SOGGA predicts that the (112̄0) surface of AgCuZn₂ in R3̄m, #166 (8.2 Å thick layer) has a work function Φ of 4.04 eV.